Relaxed structures from a DFT study of interstitial Cu at the threading mixed (a+c) dislocation in ZnO (P63mc)

They can include metastable forms and reference structures, such as a clean host or a free molecule. Learned potentials proposed many of the starting structures, and made any amorphous part.

The defect in the dipole's cell (CuO336Zn336, charge +1), relaxed in r2SCAN:
673
Lattice="19.4025 -19.5811 2.2742 19.1206 19.5811 -3.3933 0 0 10.4225" pbc="T T T"
O 21.897 9.3 -1.962
O 17.098 12.103 -2.015
O 23.548 12.13 -1.99
O 15.59 14.991 -1.96
O 20.342 12.105 -1.931
O 18.884 14.915 -1.823
O 22.125 14.929 -1.82
Zn 28.314 7.588 -1.722
Zn 13.817 10.269 -1.663
Zn 26.707 10.291 -1.602
O 17.654 17.715 -1.599
O 20.866 17.713 -1.603
Zn 15.461 13.058 -1.468
Zn 25.152 7.495 -1.414
Zn 17.023 10.202 -1.43
Zn 23.511 10.266 -1.385
Zn 25.17 13.076 -1.403
Zn 26.866 4.753 -1.34
Zn 18.696 7.414 -1.315
Zn 21.954 7.458 -1.279
Zn 20.279 10.227 -1.331
Zn 18.713 13.011 -1.301
Zn 21.956 13.041 -1.284
Zn 17.249 15.813 -1.177
Zn 20.515 4.667 -1.107
Zn 23.734 4.687 -1.138
Zn 20.512 15.821 -1.125
Zn 35.818 0.892 -0.968
Zn 28.757 2.085 -1.005
Zn 25.691 1.922 -0.885
Zn 19.278 18.616 -0.883
Zn 32.804 1.034 -0.8
Zn 19.349 1.906 -0.827
Zn 22.535 1.905 -0.83
Zn 30.684 -0.644 -0.653
O 33.04 4.857 -0.564
Zn 24.52 -0.897 -0.52
Zn 27.677 -0.859 -0.535
O 8.45 1.939 -0.522
O 11.65 1.885 -0.54
Zn 34.635 3.73 -0.375
O 7.221 4.702 -0.291
Zn 26.575 -3.685 -0.165
Zn 13.007 0.556 -0.226
O 31.699 -4.423 -0.123
O 10.553 4.619 -0.132
O 9.032 7.469 -0.088
Zn 29.86 -3.611 0.039
Zn 3.655 0.913 0.03
Zn 6.848 0.929 0.007
Zn 10.027 0.875 -0.007
Zn 17.039 -3.731 0.145
O 29.865 4.862 0.122
O 10.698 10.307 0.055
Zn 28.377 -6.465 0.158
Zn 5.589 3.729 0.243
O 12.31 7.377 0.163
O 28.274 7.561 0.241
Zn 8.835 3.708 0.302
O 13.959 4.398 0.345
O 13.87 10.296 0.332
Zn 31.595 4.082 0.395
Zn 7.366 6.533 0.433
O 26.656 10.311 0.366
Zn 31.618 -6.358 0.472
Zn 12.127 3.565 0.509
O 15.474 7.355 0.479
O 15.505 13.1 0.521
O 12.351 -4.699 0.64
O 26.868 4.708 0.623
Zn 10.597 6.458 0.599
O 25.128 7.488 0.553
O 17.057 10.224 0.557
O 20.281 10.243 0.649
O 23.483 10.286 0.588
O 25.113 13.124 0.57
Zn 15.588 -6.546 0.688
O 33.839 -1.756 0.714
Zn 29.964 6.723 0.718
O 18.723 7.402 0.671
O 21.956 7.446 0.697
O 18.717 13.055 0.681
O 21.927 13.084 0.693
O 10.741 -7.452 0.806
O 17.252 4.546 0.77
O 23.753 4.648 0.836
Zn 12.234 9.264 0.792
Zn 28.332 9.424 0.841
O 17.26 15.886 0.813
Zn 33.324 -3.686 0.9
O 28.968 1.984 0.941
O 20.538 4.622 0.878
Zn 13.828 6.315 0.931
O 20.485 15.884 0.858
Zn 14.024 -9.305 0.959
Zn 14.051 -3.887 1.046
O 35.765 0.985 1.02
Zn 13.802 12.178 0.962
O 32.623 1.246 1.092
O 25.787 1.859 1.089
Zn 26.783 6.606 1.104
Zn 15.403 9.252 1.068
Zn 25.123 9.358 1.139
O 19.233 18.686 1.096
O 7.579 -7.44 1.185
Zn 12.425 -6.561 1.223
O 9.289 -4.672 1.208
O 16.168 1.715 1.175
O 19.378 1.832 1.158
O 22.585 1.85 1.151
Zn 28.519 3.879 1.216
Zn 17.079 6.466 1.249
Zn 18.66 9.29 1.247
Zn 17.073 12.089 1.204
Zn 23.561 12.134 1.249
Zn 15.578 14.923 1.246
O 30.631 -0.604 1.27
Zn 15.582 3.62 1.35
Zn 23.586 6.544 1.331
Zn 21.91 9.326 1.275
Zn 20.335 12.101 1.3
Zn 10.81 -9.299 1.412
O 27.708 -0.925 1.434
Zn 35.514 -0.933 1.432
Zn 20.351 6.523 1.373
Zn 18.874 14.882 1.401
Zn 22.116 14.907 1.413
O 6.188 -4.624 1.467
O 11.324 -1.938 1.511
O 14.919 -1.386 1.543
O 21.353 -0.958 1.49
O 24.556 -0.955 1.461
Zn 18.901 3.726 1.55
Zn 25.374 3.752 1.494
O 18.127 -1.019 1.552
Zn 22.163 3.74 1.581
O 34.547 3.841 1.582
Zn 17.651 17.658 1.629
Zn 20.851 17.676 1.625
Zn 9.241 -6.554 1.706
O 4.954 -1.83 1.748
O 8.158 -1.816 1.652
Zn 32.507 -0.712 1.671
O 12.968 0.588 1.729
Zn 10.941 -3.826 1.761
O 23.368 -3.749 1.781
O 26.632 -3.746 1.826
Zn 27.444 1.003 1.777
Zn 30.715 1.534 1.781
O 20.15 -3.751 1.86
Zn 17.823 0.906 1.92
Zn 20.992 0.947 1.893
Zn 24.2 0.95 1.859
Zn 34.266 1.943 1.887
O 20.143 -14.889 2.049
O 23.357 -14.886 1.961
O 21.917 -6.542 2.034
O 25.157 -6.538 2.007
O 29.955 -3.674 2.04
O 3.666 0.96 2.011
O 6.872 0.985 1.986
O 10.045 0.956 1.965
O 21.906 -12.115 2.12
O 25.15 -12.102 2.083
O 23.577 -9.326 2.102
O 26.837 -9.31 2.141
O 28.424 -6.492 2.144
O 16.977 -3.874 2.107
Zn 7.813 -3.704 2.086
Zn 14.852 0.629 2.096
O 20.353 -9.336 2.218
O 18.712 -6.576 2.232
Zn 4.618 -3.716 2.228
Zn 22.962 -1.853 2.206
Zn 26.152 -1.847 2.208
Zn 29.343 -1.771 2.155
O 31.405 3.629 2.237
O 5.607 3.779 2.228
O 16.993 -14.836 2.277
O 18.704 -12.088 2.309
Zn 19.77 -1.853 2.268
Zn 13.043 -1.447 2.336
Zn 9.819 -0.968 2.341
O 8.876 3.78 2.292
Zn 19.867 -18.699 2.356
Zn 16.586 -1.966 2.368
Zn 6.579 -0.917 2.425
O 7.385 6.575 2.415
O 17.143 -9.303 2.501
O 31.68 -6.342 2.474
Zn 21.775 -4.643 2.526
Zn 24.989 -4.635 2.496
Zn 3.359 -0.936 2.479
O 12.211 3.673 2.512
Zn 21.774 -15.881 2.554
Zn 28.272 -4.575 2.623
Zn 33.062 4.64 2.626
O 10.639 6.498 2.586
Zn 18.602 -15.899 2.694
Zn 23.54 -13.061 2.682
O 15.53 -12.028 2.655
Zn 25.203 -10.243 2.735
Zn 23.543 -7.446 2.678
Zn 26.776 -7.422 2.716
O 15.502 -6.531 2.654
Zn 18.642 -4.678 2.71
Zn 11.729 1.739 2.68
Zn 2.074 1.853 2.744
Zn 5.278 1.882 2.705
Zn 8.487 1.873 2.711
O 29.887 6.505 2.669
Zn 20.335 -13.074 2.792
Zn 21.989 -10.266 2.78
Zn 28.441 -10.241 2.835
Zn 20.361 -7.465 2.801
O 12.277 9.272 2.787
O 28.268 9.317 2.804
O 13.938 -9.283 2.927
Zn 30.029 -7.377 2.917
O 13.852 -3.656 2.906
O 33.402 -3.589 2.904
Zn 7.236 4.671 2.935
O 13.884 6.318 2.934
Zn 18.795 -10.247 2.98
O 13.857 12.181 2.963
Zn 17.167 -13.036 3.053
O 12.332 -12.024 3.144
Zn 17.181 -7.44 3.101
Zn 31.584 -4.435 3.058
Zn 10.534 4.574 3.08
O 26.713 6.516 3.071
Zn 9.006 7.46 3.132
O 15.445 9.239 3.064
O 25.086 9.313 3.107
O 12.335 -6.492 3.193
Zn 15.51 -4.643 3.197
O 28.408 3.722 3.176
O 17.116 6.428 3.238
O 18.681 9.273 3.231
O 17.106 12.096 3.196
O 23.553 12.126 3.221
Zn 15.623 -10.196 3.344
O 23.551 6.485 3.305
O 21.902 9.3 3.25
Zn 10.652 10.304 3.27
O 20.345 12.105 3.281
O 15.615 14.967 3.25
O 10.733 -9.262 3.381
O 35.468 -0.859 3.409
O 15.649 3.544 3.356
Zn 30.139 4.67 3.35
O 20.351 6.478 3.353
Zn 12.243 7.361 3.372
O 18.887 14.919 3.389
O 22.128 14.928 3.392
Zn 14.04 -12.896 3.545
O 18.913 3.659 3.539
O 25.314 3.663 3.468
Zn 13.843 4.394 3.526
Zn 28.376 7.485 3.468
Zn 13.817 10.266 3.547
Zn 14.014 -7.436 3.565
O 32.48 -0.603 3.622
O 22.136 3.668 3.562
Zn 26.735 10.254 3.606
O 17.647 17.733 3.617
O 20.864 17.716 3.608
O 9.159 -6.491 3.674
O 10.801 -3.694 3.724
O 30.56 1.255 3.743
Zn 15.415 7.342 3.692
Zn 15.469 13.04 3.747
Zn 12.42 -10.171 3.784
O 24.134 0.863 3.839
O 27.337 0.889 3.763
Zn 25.169 7.486 3.799
Zn 17.027 10.197 3.782
Zn 23.52 10.261 3.826
Zn 25.182 13.062 3.807
Zn 12.511 -4.657 3.886
Zn 33.867 -1.9 3.901
O 17.783 0.832 3.896
O 20.949 0.867 3.872
O 34.201 2.082 3.855
Zn 26.909 4.748 3.876
Zn 18.699 7.412 3.896
Zn 21.959 7.457 3.931
Zn 20.283 10.226 3.88
Zn 18.716 13.014 3.908
Zn 21.961 13.04 3.927
Zn 17.213 4.599 3.979
Zn 17.255 15.823 4.033
Zn 10.842 -7.425 4.054
O 7.724 -3.627 4.058
O 14.772 0.575 4.055
Zn 20.52 4.665 4.105
Zn 23.746 4.685 4.071
Zn 20.517 15.823 4.086
O 4.561 -3.653 4.205
O 19.721 -1.931 4.246
O 22.921 -1.924 4.186
O 26.124 -1.926 4.19
O 29.278 -1.919 4.158
Zn 32.488 1.314 4.246
Zn 28.855 2.078 4.156
O 19.854 -18.643 4.338
O 16.588 -2.097 4.344
O 12.959 -1.318 4.298
O 9.728 -0.877 4.327
Zn 30.678 -0.652 4.349
Zn 35.728 0.901 4.278
Zn 25.734 1.914 4.299
Zn 19.279 18.619 4.331
Zn 7.627 -7.436 4.438
O 6.505 -0.843 4.406
Zn 16.149 1.85 4.385
Zn 19.353 1.903 4.383
Zn 22.548 1.903 4.376
O 21.772 -15.836 4.533
Zn 9.325 -4.705 4.457
O 21.716 -4.69 4.5
O 24.964 -4.676 4.479
O 3.301 -0.87 4.458
O 28.286 -4.623 4.62
O 32.882 4.768 4.584
O 18.571 -15.844 4.67
O 23.535 -13.024 4.66
O 25.203 -10.224 4.714
O 23.517 -7.455 4.654
O 26.789 -7.427 4.702
O 18.541 -4.748 4.676
Zn 6.189 -4.646 4.71
Zn 21.327 -0.89 4.718
Zn 24.519 -0.89 4.693
Zn 27.686 -0.844 4.676
O 2.01 1.908 4.722
O 5.227 1.938 4.684
O 8.448 1.941 4.69
O 11.651 1.886 4.671
O 20.302 -13.04 4.765
O 21.957 -10.25 4.753
O 28.47 -10.221 4.823
O 20.294 -7.482 4.769
Zn 11.245 -2.067 4.755
Zn 14.889 -1.302 4.78
Zn 18.109 -0.911 4.775
Zn 34.585 3.798 4.8
O 18.73 -10.245 4.949
O 30.084 -7.375 4.917
Zn 8.123 -1.87 4.884
O 7.218 4.701 4.92
O 17.102 -13.003 5.02
Zn 23.338 -3.689 5.007
Zn 26.578 -3.683 5.039
Zn 4.93 -1.866 4.979
Zn 13.01 0.559 4.987
Zn 18.29 -17.74 5.122
O 17.077 -7.498 5.067
O 31.693 -4.427 5.088
Zn 20.144 -3.676 5.093
O 10.552 4.619 5.08
O 9.031 7.468 5.124
Zn 23.395 -14.916 5.195
Zn 25.133 -6.495 5.237
O 15.351 -4.766 5.153
Zn 29.858 -3.597 5.245
Zn 3.644 0.917 5.242
Zn 6.844 0.933 5.219
Zn 10.026 0.878 5.205
Zn 20.206 -14.928 5.291
Zn 25.155 -12.106 5.314
O 15.515 -10.261 5.308
Zn 23.581 -9.303 5.337
Zn 21.917 -6.492 5.27
O 30 4.665 5.325
O 10.698 10.304 5.266
Zn 21.94 -12.119 5.36
Zn 26.814 -9.295 5.368
Zn 28.376 -6.465 5.366
Zn 17.032 -3.741 5.359
O 12.309 7.376 5.374
O 28.293 7.504 5.428
Zn 17.089 -14.886 5.529
O 13.904 -13.044 5.497
Zn 20.384 -9.314 5.461
O 13.897 -7.507 5.529
Zn 18.74 -6.529 5.477
Zn 5.585 3.73 5.455
Zn 8.834 3.71 5.514
O 13.87 10.294 5.542
Zn 18.766 -12.105 5.55
O 13.958 4.399 5.556
Zn 7.364 6.533 5.644
O 26.669 10.289 5.573
O 12.32 -10.263 5.749
Zn 17.193 -9.329 5.748
Zn 31.613 -6.365 5.681
Zn 12.127 3.566 5.721
O 15.474 7.355 5.69
O 15.501 13.103 5.736
O 12.338 -4.728 5.848
Zn 31.676 3.764 5.768
O 26.897 4.695 5.845
Zn 10.597 6.458 5.811
Zn 29.969 6.571 5.835
O 25.14 7.479 5.769
O 17.056 10.226 5.769
O 23.488 10.282 5.799
O 25.119 13.115 5.779
Zn 15.596 -12.116 5.916
Zn 15.582 -6.572 5.905
O 33.88 -1.79 5.903
O 18.724 7.403 5.882
O 21.958 7.446 5.908
O 20.282 10.243 5.859
O 18.717 13.053 5.891
O 21.929 13.082 5.904
O 10.74 -7.491 6.017
O 17.252 4.548 5.981
O 23.755 4.648 6.046
Zn 12.234 9.262 6.003
Zn 28.342 9.367 6.031
O 17.254 15.88 6.023
Zn 33.345 -3.74 6.068
O 28.875 1.913 6.14
O 20.538 4.623 6.089
Zn 13.828 6.316 6.143
O 20.484 15.881 6.069
Zn 14.007 -9.343 6.167
O 32.291 1.85 6.162
Zn 13.801 12.174 6.175
Zn 14.044 -3.935 6.251
O 35.651 1.023 6.271
O 25.75 1.854 6.283
Zn 26.796 6.595 6.319
Zn 15.403 9.252 6.28
Zn 25.129 9.353 6.346
O 19.233 18.683 6.309
Zn 12.439 -12.091 6.406
O 7.588 -7.469 6.401
Zn 12.42 -6.588 6.438
O 9.291 -4.687 6.42
O 30.697 -0.784 6.354
O 16.165 1.718 6.386
O 19.373 1.832 6.368
O 22.571 1.85 6.358
Zn 28.541 3.828 6.396
Zn 17.072 12.09 6.417
Zn 17.08 6.467 6.46
Zn 23.588 6.544 6.538
Zn 18.66 9.292 6.458
Zn 21.912 9.326 6.484
Zn 20.335 12.1 6.51
Zn 23.564 12.131 6.459
Zn 15.567 14.926 6.459
Zn 10.823 -9.338 6.631
Zn 15.582 3.622 6.56
Zn 20.351 6.524 6.583
Zn 18.873 14.878 6.612
Zn 22.117 14.905 6.624
O 6.193 -4.635 6.68
O 11.327 -1.949 6.723
O 21.355 -0.958 6.702
O 24.563 -0.954 6.676
O 27.737 -0.933 6.66
Zn 35.513 -0.915 6.654
Zn 25.376 3.749 6.69
O 14.927 -1.371 6.759
O 18.131 -1.018 6.763
Zn 30.496 1.098 6.765
Zn 18.901 3.727 6.76
Zn 22.163 3.741 6.79
O 34.522 3.928 6.774
Zn 17.659 17.645 6.841
Zn 20.853 17.671 6.838
Zn 9.249 -6.571 6.916
O 8.16 -1.822 6.863
Zn 32.472 -1.052 6.901
O 12.964 0.585 6.941
Zn 10.942 -3.837 6.973
O 23.369 -3.75 6.991
O 26.634 -3.753 7.033
O 4.955 -1.833 6.96
Zn 27.349 0.979 7.006
Zn 34.111 2.025 7.02
O 18.205 -17.677 7.1
O 20.148 -3.753 7.071
Zn 17.818 0.906 7.13
Zn 20.983 0.946 7.104
Zn 24.173 0.948 7.072
O 23.35 -14.886 7.172
O 21.914 -6.543 7.245
O 25.155 -6.54 7.218
O 3.654 0.96 7.223
O 6.868 0.983 7.198
O 10.043 0.953 7.176
O 20.131 -14.891 7.262
O 21.901 -12.116 7.332
O 25.147 -12.104 7.294
O 23.574 -9.328 7.313
O 16.972 -3.876 7.319
Zn 7.818 -3.712 7.297
O 29.955 -3.69 7.253
Zn 14.848 0.633 7.309
O 20.348 -9.336 7.429
O 26.835 -9.314 7.352
O 18.703 -6.581 7.443
O 28.423 -6.502 7.353
Zn 4.624 -3.721 7.439
Zn 22.965 -1.855 7.417
Zn 26.155 -1.859 7.41
Zn 29.329 -1.813 7.405
O 5.606 3.776 7.439
O 16.983 -14.821 7.494
O 18.696 -12.086 7.518
Zn 19.771 -1.854 7.479
Zn 13.051 -1.462 7.544
O 8.875 3.778 7.503
Zn 19.837 -18.696 7.569
Zn 16.588 -1.965 7.576
Zn 9.823 -0.973 7.551
Zn 6.582 -0.921 7.637
O 7.386 6.573 7.626
O 17.124 -9.315 7.713
O 31.68 -6.348 7.684
Zn 21.775 -4.643 7.736
Zn 24.989 -4.637 7.707
Zn 3.361 -0.938 7.691
O 12.21 3.672 7.724
O 31.465 4.22 7.683
Zn 21.765 -15.88 7.765
Zn 28.267 -4.592 7.833
O 10.639 6.498 7.798
O 29.822 6.711 7.801
Zn 18.583 -15.9 7.898
Zn 23.536 -13.061 7.893
O 15.492 -12.063 7.876
Zn 25.2 -10.245 7.946
Zn 23.54 -7.446 7.888
Zn 26.773 -7.427 7.928
O 15.491 -6.533 7.868
Zn 18.638 -4.681 7.918
Zn 11.728 1.737 7.891
Zn 2.055 1.851 7.949
Zn 5.271 1.88 7.914
Zn 8.485 1.871 7.921
Zn 33.258 4.916 7.906
Zn 20.326 -13.074 8
Zn 21.985 -10.266 7.99
Zn 28.439 -10.242 8.046
Zn 20.357 -7.464 8.01
O 12.277 9.273 7.999
O 28.243 9.39 7.999
O 13.915 -9.295 8.131
Zn 30.029 -7.382 8.13
O 13.844 -3.657 8.101
O 33.389 -3.576 8.085
Zn 7.235 4.669 8.146
O 13.883 6.318 8.146
Zn 18.787 -10.245 8.19
O 13.856 12.182 8.175
Zn 17.16 -13.023 8.273
Zn 17.17 -7.449 8.309
Zn 31.586 -4.447 8.274
Zn 10.533 4.573 8.291
O 26.71 6.531 8.292
Zn 9.006 7.459 8.343
O 15.444 9.24 8.275
O 25.078 9.321 8.317
O 12.311 -12.038 8.361
O 12.328 -6.496 8.405
Zn 15.505 -4.642 8.411
O 28.387 3.729 8.372
O 17.115 6.43 8.449
O 18.676 9.276 8.442
Zn 15.595 -10.221 8.54
O 23.544 6.484 8.513
Zn 10.654 10.306 8.482
O 10.73 -9.274 8.594
O 35.46 -0.874 8.63
Cu 31.222 2.677 8.557
O 15.648 3.545 8.567
Zn 29.877 4.987 8.605
O 20.347 6.48 8.563
Zn 12.243 7.362 8.584
Zn 13.986 -12.995 8.702
O 18.91 3.661 8.75
O 25.293 3.656 8.667
Zn 13.841 4.394 8.737
Zn 14.004 -7.45 8.774
O 32.437 -0.682 8.791
O 22.129 3.667 8.772
O 9.157 -6.497 8.882
O 10.8 -3.7 8.936
O 30.404 1.1 8.855
Zn 15.413 7.343 8.903
Zn 12.409 -10.199 9.009
O 27.285 0.882 8.99
O 34.276 2.065 8.999
Zn 12.512 -4.662 9.101
O 17.78 0.835 9.106
O 20.942 0.867 9.083
O 24.115 0.857 9.053
Zn 33.891 -1.94 9.164
Zn 17.211 4.601 9.19
Zn 10.836 -7.438 9.264
O 7.725 -3.631 9.268
O 14.769 0.581 9.269
O 4.563 -3.658 9.416
O 22.92 -1.927 9.396
O 26.12 -1.936 9.389
O 29.303 -1.91 9.39
O 19.723 -1.926 9.457
O 12.961 -1.322 9.508
O 9.73 -0.88 9.537
O 19.819 -18.635 9.552
Zn 7.632 -7.457 9.642
O 16.592 -2.089 9.553
O 6.507 -0.846 9.617
Zn 16.148 1.853 9.597
O 21.769 -15.838 9.744
Zn 9.324 -4.713 9.667
O 21.718 -4.688 9.711
O 24.964 -4.678 9.691
O 3.304 -0.874 9.67
O 28.284 -4.624 9.83
O 18.567 -15.84 9.873
O 23.538 -13.027 9.871
O 25.206 -10.225 9.925
O 23.519 -7.456 9.865
O 26.791 -7.428 9.913
Zn 6.191 -4.655 9.918
O 18.548 -4.735 9.884
Zn 21.33 -0.888 9.929
O 2.029 1.909 9.927
O 5.235 1.937 9.893
O 20.309 -13.041 9.973
O 21.962 -10.25 9.963
O 28.472 -10.221 10.034
O 20.3 -7.477 9.979
Zn 11.247 -2.071 9.964
Zn 14.893 -1.296 9.985
Zn 18.112 -0.906 9.986
O 30.086 -7.372 10.13
Zn 8.125 -1.875 10.094
O 17.121 -12.983 10.239
O 18.741 -10.234 10.158
Zn 23.339 -3.689 10.22
Zn 4.933 -1.872 10.19
Zn 18.239 -17.732 10.312
O 17.088 -7.463 10.274
Zn 20.15 -3.668 10.304
Zn 23.393 -14.919 10.406
Zn 25.135 -6.496 10.449
O 15.348 -4.738 10.365
Zn 20.205 -14.929 10.5
Zn 25.157 -12.107 10.525
O 15.541 -10.181 10.503
Zn 23.585 -9.303 10.548
Zn 21.923 -6.49 10.482
Zn 21.945 -12.119 10.57
Zn 26.816 -9.296 10.58
Zn 17.107 -14.873 10.733
O 13.948 -12.86 10.665
Zn 20.396 -9.307 10.672
O 13.903 -7.473 10.737
Zn 18.754 -6.511 10.688
Zn 18.788 -12.092 10.765
O 12.327 -10.191 10.972
Zn 17.223 -9.288 10.957
Zn 15.653 -12.018 11.111
Zn 12.429 -12.029 11.593
O 18.256 -17.666 12.288
